{"compound": "ZrC", "space_group": "Fm-3m", "system": "in shear on (111) along [11-2], other stresses relaxed", "method": "DFT-r2SCAN", "remark": "not checked against measurements; approximate; only a few wavevectors were tested", "true stress at the first instability (by a soft phonon) [GPa]": 28.5, "engineering shear strain at the first instability [%]": 16.5}